Calculated properties

* Si(100)-(2×1), with one Cl on each dimer atom, surface Si atom (bonded to 3 Si, and to N of the adsorbate; 1.8 Å below the adsorbate-free surface's top heavy atom; one of 2 alike) beside reacted Sn(NMe2)4 (split into C4H12Cl2N2Sn (with Cl2 from the slab, with no bond to the surface) and 2 × C2H6N (on Si)), coverage 0.85 per nm²: r2SCAN on r2SCAN+rVV10 geometries (remark: other products may be lower) ground-state Bader charge of Si 1.04 e, Bader charge on Si in the core-hole state, including the charge of the hole -0.16 e, highest minus lowest initial-state Si 2p3/2 core-level shift (CLS) among like atoms 0.30 eV
* bare Si0.5Ge0.5(100) in the p(2×2) buckled-dimer reconstruction, Si atom (in Cl2HSi; bonded to H and 2 Cl, and to Ge of the surface) of reacted SiHCl3 (split into Cl2HSi (on Ge) and Cl (on Si)), coverage 0.82 per nm²: r2SCAN on r2SCAN+rVV10 geometries (remark: one random arrangement of the alloy; other products may be lower) ground-state Bader charge of Si 2.13 e, Bader charge on Si in the core-hole state, including the charge of the hole 1.42 e, number of electrons gained by the adsorbate on core-hole formation from Bader analysis, which overestimates the charge transfer 0.69